* Li3CeY2S6 in C2/m: r²SCAN mean Bader atomic volume of lithium 4.0 Å^3, mean Bader atomic volume of cerium 19.6 Å^3, mean Bader atomic volume of yttrium 14.2 Å^3, mean Bader atomic volume of sulfur 32.3 Å^3
* TiTaNbW in F-43m, cubic: r²SCAN mean Bader atomic volume of titanium 11.0 Å^3, mean Bader atomic volume of tantalum 18.3 Å^3, mean Bader atomic volume of niobium 16.5 Å^3, mean Bader atomic volume of tungsten 22.6 Å^3
* K2UAsS5 in Cmc21, orthorhombic: r²SCAN+rVV10 mean Bader atomic volume of potassium 21.1 Å^3, mean Bader atomic volume of uranium 19.1 Å^3, mean Bader atomic volume of arsenic 20.4 Å^3, mean Bader atomic volume of sulfur 32.8 Å^3
* RhPd2PtGe2 in Pmc21: r²SCAN mean Bader atomic volume of rhodium 15.9 Å^3, mean Bader atomic volume of palladium 15.6 Å^3, mean Bader atomic volume of platinum 17.8 Å^3, mean Bader atomic volume of germanium 12.1 Å^3
* rock salt cesium bromide in Fm-3m, cubic: r²SCAN+rVV10 mean Bader atomic volume of cesium 41.0 Å^3, mean Bader atomic volume of bromine 48.6 Å^3
* Cs3PO3S in P21/m, monoclinic: r²SCAN mean Bader atomic volume of cesium 35.3 Å^3, mean Bader atomic volume of phosphorus 4.4 Å^3, mean Bader atomic volume of oxygen 17.7 Å^3, mean Bader atomic volume of sulfur 35.4 Å^3
* CaAu11Ga in C2/m, monoclinic: r²SCAN mean Bader atomic volume of calcium 14.3 Å^3, mean Bader atomic volume of gold 19.9 Å^3, mean Bader atomic volume of gallium 12.2 Å^3
* barium metaniobate in Pmma, orthorhombic: r²SCAN mean Bader atomic volume of barium 24.8 Å^3, mean Bader atomic volume of niobium 8.9 Å^3, mean Bader atomic volume of oxygen 14.1 Å^3